hydroxylated (-111) surface of monoclinic HfO2 with 2.3 terminal and 2.3 bridging OH groups per nm², surface O atom (bonded to 3 Hf, and to Zr of the adsorbate; 1.2 Å below the adsorbate-free surface's top heavy atom) beside the adsorbed product of the step O-Zr(C5H5)(NMe2)2* + H2O → O-Zr(C5H5)(NMe2)(OH)* + HNMe2 (earlier: ZrCp(NMe2)3 binds at O-H and loses NMe2 as HNMe2), adsorption density 0.76 nm⁻²; r²SCAN on r²SCAN+rVV10 geometries (remark: the product may have lower forms); Bader charge of O (ground state) -1.35 e; Bader charge of O (with the core hole, counting its charge) -0.83 e